When the Mg_Si-V_O associate in low quartz (silica) (charge +1, spin 1/2, about C1 symmetry, nucleus: O with 1 Si at 1.57 Å and 1 Mg at 1.80 Å, 3.14 Å from the atom with the most spin) is calculated with PBEsol on HSE06 geometries (remark: HSE06, which gave the structure, may spread the hole too far), the ¹⁷O isotropic hyperfine coupling constant is -2.73 MHz, the ¹⁷O anisotropic HFCC A_aniso (A∥ = A_iso + 2A_aniso) is -16.3 MHz, the ¹⁷O quadrupole coupling constant is -2.07 MHz and the integrated spin magnetization in the atom's Voronoi volume is 0.111 electrons.